With r2SCAN+SOC, we obtain for the A15 wolfram (311) surface (3.6 Å slab) (remark: doubtful: it includes the strain energy of another functional's geometry) a surface energy per unit area of 3.63 J/m^2. Experiment gives W (Im-3m) a mean surface energy of 2.9 J/m² (crystal-vapor).